First-principles data

compound & system & theory & remark & shortest bond from adsorbate As to surface W [Å] \\
\hline
AsH$_3$ on W(110) with one threefold-hollow O per two surface W atoms in a (2×1) arrangement & molecular adsorbate, areal density 0.88 nm⁻² & vdW-DF2 & at best metastable, as a reacted form is lower in r2SCAN+rVV10 & 2.81 \\